bare C54-TiSi2(001) vs. a-SiO2 (4.1 OH/nm²), initial uptake of bis(2,4-dimethylpentadienyl)ruthenium with no inhibitor, precursor pressure of 10 Pa by transition-state theory on optB88-vdW//r2SCAN+rVV10 (no better than guessing on published processes) (remark: r2SCAN+rVV10 missed its lab check on sticking probabilities; first steps on ideal surfaces, not a film's selectivity; one patch of a glass that a learned potential made; the limits are for a further step that takes 1 s or no time; the slab has a lower form; this approach missed its lab check on selectivity; uptake on SiO2 is rough; uptake on TiSi2(001) may be too high) => lower limit of log10 of the uptake rate on TiSi2(001) over that on SiO2 at 150 °C 0.0, upper end of the estimated range of log10 of the TiSi2(001)-to-SiO2 uptake rate ratio at 150 °C 6.0